{"formula": "tungsten dinitride", "sg": "Pa-3", "xc": "TASK", "calculated energy band gap [eV]": 0.00}
{"formula": "VCoPt2", "sg": "I4/mmm", "xc": "r2SCAN meta-GGA", "V/N [Å³ per atom]": 13.7}